Simulation summary

When an O atom (in CH2O; bonded to C, and to Si of the surface) of reacted HCHO (inserted into a surface Si-O bond) on a-SiO$_{2}$ functionalized with OH at 4.1 groups/nm² (coverage 0.69 per nm²) is calculated with PBEsol ΔSCF on r2SCAN+rVV10 geometries (remark: its lab check passed, but had no case like this; one small patch, and a learned potential made the glass; the surface is metastable, as it has a lower form; other products may be lower), the oxygen 1s ionisation energy referred to the adsorbate-free surface's vacuum level after calibration against a single measured line is 538.48 eV and the ΔBE(O 1s) vs. the substrate peak is 0.32 eV.